Rb<sub>2</sub>ZnP<sub>2</sub>Se<sub>6</sub> in P-1 by PBEsol → lattice parameter a 7.347 Å, lattice parameter b 7.845 Å, c 12.43 Å
InAuAs<sub>2</sub> in C2/m by HSE06 → theoretical band gap E<sub>g</sub> 0.00 eV
iron diindium tetrasulfide(101) surface in I-42m, 14.8 Å film by HSE06 (remark: doubtful) → conduction band minimum below the vacuum level 4.87 eV
Zr<sub>4</sub>CoNi<sub>3</sub>Si<sub>4</sub> in Pm by PBEsol → near-Fermi-level density of states (DOS, window half-width ≈ 0.4 eV) 0.610 states/eV per atom, ΔH<sub>mix</sub> relative to ZrCoSi (Pnma) and ZrNiSi (Pnma) 4.142 meV/atom